## Al(CH3)3Cl* + Cu* → Al(CH3)2Cl* + Cu(CH3)* on θ-CuAl2(101) with mixed Al/Cu termination
r2SCAN+rVV10//rev-vdW-DF2 results
remark: the same calculation in rev-vdW-DF2 missed its lab check; the barrier may be too low, as DFT didn't follow the whole path; a lower minimum lies just before the saddle
barrier height from the separately adsorbed reactants: 0.40 eV

## (101)-oriented alpha-cristobalite SiO2 with 4.9 Q3 Si-OH surface sites per nm², band of the C-O stretch of CO bonded to Ru (the lower in wavenumber of 2 such; one mode per cell) at the reacting site before the step O-Ru(C5H5)(CO)2* + H2O → O-Ru(OH)(CO)2* + CpH (earlier: RuCpEt(CO)2 binds at O-H and loses Et as C2H6), 1.6 nm² cell
r2SCAN+rVV10 results
remark: such values missed their lab check in r2SCAN+rVV10
ω_harm: 2035 cm^-1
ω_harm (D in place of H): 2035 cm^-1

## the reaction Al(EtCp)(CH3)2* → Al(CH3)2* + (EtCp)* on Al-terminated NiAl(100)
rev-vdW-DF2 results
remark: this method missed its lab check; no saddle, as the path falls straight to the products
barrier along the proposed path, relative to the gas-phase reactant: -2.70 eV

## reaction tmm* → CH2C(CH)CH2* + H* on Hf/N-terminated HfN(100), tmm: trimethylenemethane
harmonic transition-state theory on RPBE//rev-vdW-DF2 results
200 °C forward rate constant, log10(k/s⁻¹): -3.5
300 °C forward rate constant, log10(k/s⁻¹): -0.6
400 °C forward rate constant, log10(k/s⁻¹): 1.4
log10 kb (s⁻¹ per site, unit coverages) at 300 °C: 5.2

## GaN (gallium nitride), manganese dopant on a gallium site complexed with a gallium vacancy, charge +2, spin 5/2, about Cs symmetry, nucleus: Ga with 4 N at 1.93 to 1.95 Å, 5.17 Å from the atom with the most spin
HSE06 results
remark: a state with opposed spins is lower; the ground state is unsure
CQ(⁶⁹Ga): 11.1 MHz
electric field gradient asymmetry parameter: 0.27
net unpaired spin inside the atomic Voronoi polyhedron: -0.004 electrons
s-projected spin magnetization within the atom's PAW sphere: -0.006 electrons
net p-electron spin within the atom's projector augmented-wave sphere: -0.011 electrons
d-projected spin magnetization within the atom's PAW sphere: 0.009 electrons

## m-HfO2, calcium dopant on a hafnium site complexed with a tungsten dopant on a hafnium site, charge +1, spin 1/2, about C1 symmetry
DD-PBE0 on HSE06 geometries results
remark: this charge is never the stable one
total net spin on calcium atoms: 0.00 electrons
total net spin on hafnium atoms: -0.03 electrons
total net spin on oxygen atoms: 1.03 electrons
total net spin on tungsten atoms: 0.00 electrons

## silicon (100) surface in the 2×1 reconstruction with one fluorine atom bonded to each dimer atom, surface F atom (bonded to Si, and to Al of the adsorbate; 0.1 Å above the adsorbate-free surface's top heavy atom) beside intact adsorbed AlCl3, coverage 0.85 per nm²
r2SCAN on r2SCAN+rVV10 geometries results
remark: at best metastable, as a reacted form is lower
Bader atomic charge q(F) in the electronic ground state: -0.91 e
Q_Bader of F (final state, incl. core-hole charge): -0.12 e

## AlN (aluminum nitride), sulfur dopant on a nitrogen site complexed with a zinc dopant on an aluminum site, charge 0
r2SCAN results
average Bader charge of 2 Al atoms 3.8 Å from the defect center: 2.41 e
atoms-in-molecules (AIM) charge of one nitrogen atom 3.9 Å from the defect's center: -2.41 e
atoms-in-molecules (AIM) charge of one nitrogen atom 5.4 Å from the defect's center: -2.42 e

## alpha-Al2O3 (R-3c), C on Al's site next to Ca on Al's site, charge 0, atom: O with 1 C at 1.25 Å, 1 Al at 2.13 Å and 1 Ca at 2.14 Å, 1.3 Å from the defect
r2SCAN ΔSCF results
remark: such values missed their lab check
ΔEB(O 1s) relative to the perfect crystal: 2.02 eV
O 1s BE shift due to initial-state effects, relative to the perfect lattice: 1.93 eV
final-state relaxation contribution to the O 1s BE shift from the perfect-lattice value: 0.09 eV

## gas-phase ligand exchange W((CH3)3CN)2(N(CH3)2)2 + SiH2Cl2 → W((CH3)3CN)2(N(CH3)2)Cl + SiH2ClN(CH3)2
r2SCAN-D4//ωB97X-D3(BJ) results
remark: not checked against measurements
enthalpic barrier at 298 K from infinitely separated reactants along the singlet reaction path: 8.8 kJ mol⁻¹

## gaseous Mo(MeCp)2, name: bis(methylcyclopentadienyl)molybdenum
G0W0@ωB97X-D3(BJ)//ωB97X-D3(BJ) results
remark: not checked against measurements
binding energy of occupied level 1, counted from the highest, with levels of like energy grouped: 5.6 eV
binding energy of occupied level 2, counted from the highest, with levels of like energy grouped: 6.4 eV
binding energy of occupied level 3, counted from the highest, with levels of like energy grouped: 6.7 eV
binding energy of occupied level 4, counted from the highest, with levels of like energy grouped: 6.8 eV
binding energy of occupied level 5, counted from the highest, with levels of like energy grouped: 8.2 eV
binding energy of occupied level 6, counted from the highest, with levels of like energy grouped: 8.4 eV

## reaction Ta((CH3)3CN)(N(CH3)2)2(NH3)* → Ta((CH3)3CN)(N(CH3)2)2(NH2)* + H* on N-terminated ε-TaN(10-11)
optB88-vdW//rev-vdW-DF2 results
remark: this method puts whole depositions too far uphill
ΔE_rxn (species adsorbed separately): -1.50 eV

## non-crystalline Y2O3, reaction Y-O + NH3 → Y-NH2 + H-O of one molecule with one Y-O bond, mean over 3 typical bonds
PBE0-D3(BJ) on r2SCAN+rVV10 geometries results
remark: the same calculation in r2SCAN+rVV10 missed its lab check on reaction energies; a learned potential made the glass; the search is unsure in glasses with a metal; many such bonds gave no path; at some sites the attacked bond doesn't fully break; includes a settling of the glass itself; at some sites it includes a lasting rearrangement of the glass
ΔE_rxn (vs. free molecule + empty glass, negative = favourable): 0.77 eV

## elementary step HCOOH* → HCOO* + H* on CO-covered Ir(111) with 3.9 preadsorbed CO per nm², 1.03 nm² cell
harmonic transition-state theory on rev-vdW-DF2 results
remark: this method missed its lab check on clean surfaces' barriers; any barrier to entering the layer is left out
log10 of the reactive sticking probability at 300 °C, assuming no blocking by the layer: -1.2

## CF4 on hydroxyl-covered wurtzite ZnO(0001), bridging OH density 5.6 nm⁻², coverage 0.92 per nm², intact
rev-vdW-DF2//r2SCAN+rVV10 results
remark: not checked against measurements; the slab has an unscreened polarization field
adsorption energy (negative if bound): -0.17 eV

## a-Al2O3 on (-201)-oriented β-Ga2O3, O atom (bonded to 3 Al at 1.73 to 2.15 Å; 4.5 Å from the defect's centre; 3.4 Å into the amorphous Al2O3 from the interface) at an O vacancy (charge 0; 2.6 Å into the amorphous Al2O3 from the interface) in a stack
PBEsol ΔSCF on HSE06 geometries results
remark: atoms' shifts narrowly missed their lab check; one small model of the interface; the glass has partly ordered; includes this model's interface dipole
O 1s XPS binding-energy shift relative to the mean peak position in defect-free β-Ga2O3: -0.06 eV
initial-state part of the O 1s shift (relative to the mean line inside the β-Ga2O3 without the defect): -0.91 eV
final-state (screening) part of the O 1s shift (relative to the mean line inside the β-Ga2O3 without the defect): 0.85 eV